At the optB86b-vdW level, a neutral vacant Cu site (Va(Cu)) in AuCu4In [F-43m] (pure-element reservoirs, 24-atom supercell) (remark: doubtful: it includes the strain energy of another functional's geometry) shows a formation energy of 0.65 eV.
According to AM05, Au4InSi [P-1] has a density of states within about 0.4 eV of the Fermi level of 0.304 states/eV per atom.
According to SevenNet-0 (machine-learned potential), MgBePb2P4 [I-4] has a formation energy of 0.04 eV/atom.
According to LDA, Bi on the As site (Bi(As)) in ordered ScAs0.25Sb0.75 [Cmmm] (on 1 of 4 sublattice sites) has a density of states within about 0.4 eV of the Fermi level of 0.217 states/eV per atom.
According to TASK, a film with its surfaces parallel to the (010) planes of ordered Ga0.5Al0.5N (with a thickness of about 8 Å) has an electron affinity of 1.37 eV.
According to PBEsol, Pb substituting for Al in Ba2Mg3Al [R-3m] (1 in 4) has a substitution energy of -1.00 eV.
At the HSE06 level, a film with its surfaces parallel to the (010) planes of CoPt3Ni3 (~7 Å thick, indexed on the ordered crystal's axes, outermost Pt replaced by Au) shows a magnetic moment of 0.84 μB/atom.
According to r2SCAN+rVV10, a neutral N interstitial (N(i)) in Ca2MnPt4Ga3 [P-4m2] (cell size N_atoms = 30) (remark: doubtful: the result may have an error that comes from the set-up or the analysis) has a largest spin moment on one atom of 4.058 μB.
According to HSE06, LaPt2Ge(100) [Cmcm] (film 10.2 angstroms in thickness) has a calculated band gap of 0.00 eV.
According to TM, SrMg2AuGa(100) [I4mm] (film 6.6 angstroms in thickness) has a density of states within about 0.2 eV of the Fermi level of 0.642 states/eV per atom.
At the PBEsol level, the (100) surface of AuAg4In [Cmmm] (4.1 Å film) (remark: doubtful: the k-mesh, or the interpolation on it, may be too coarse) shows a work function of 4.38 eV.
According to r2SCAN, Ca4SnTe5 [I4/mmm] has a volume of 32.6 Å³/atom.
According to PBEsol, LaCuIn3 [Fmm2] has a volume of 23.2 Å³/atom.
At the r2SCAN level, Si substituting for Sb (site 1 of 2) in B5P2AsSb2 [Imm2] (1 in 10) shows a lattice constant a of 3.415 Å, a lattice constant b of 3.412 Å, a lattice constant c of 24.44 Å, a mean distance from the doped site to its 4 nearest neighbours of 2.043 Å and a change in volume per atom of -1.495 %.
According to BEEF-vdW, scandium digermanide [Cmcm] (remark: doubtful: it includes the strain energy of another functional's geometry) has a formation energy of -0.52 eV/atom.
According to HSE06, Ca3AuSn3Ge2(10-10) [P-62m] (film 6.5 angstroms in thickness) has a density of states within about 0.2 eV of the Fermi level of 0.195 states/eV per atom.
At the PBEsol level, Ru2CuO6 [P42/mnm] shows a density of states within about 0.4 eV of the Fermi level of 0.593 states/eV per atom.
At the PBEsol+D3(BJ) level, NaCuC2 [P4/mmm] shows a hole mass (harmonic mean over directions) of 1.676 m_e.
According to LDA, Co3IrSb4P4 [P1] (remark: doubtful: it includes the strain energy of another functional's geometry) has a formation energy of -0.46 eV/atom.
According to r2SCAN+SOC, Y3N2(11-20) [R-3m] (film 3.5 angstroms in thickness) has a density of states within about 0.2 eV of the Fermi level of 0.869 states/eV per atom.
According to TASK, a film with its surfaces parallel to the (001) planes of CeTeCl (around 8 angstroms thick, outermost tellurium swapped out for sulfur) has a work function of 4.73 eV.
At the r2SCAN+D3(BJ) level, Bi on the Se site (Bi(Se)) (next to 3 Mo) in NbMoS3Se [Cm] (on 1 of 6 sublattice sites) shows a substitution energy of 1.98 eV.
According to mTASK, CaBi2O6 [P-31m] has a hole mass (harmonic mean over directions) of 4.028 m_e.
At the r2SCAN level, Sc substituting for Sr in Sr2RuRhO6 [R-3] (1 in 6) shows a density of states within about 0.4 eV of the Fermi level of 0.253 states/eV per atom, a spin polarisation near the Fermi level of -87.67 %, a net spin moment of the cell of 8 μB and a largest spin moment on one atom of 1.750 μB.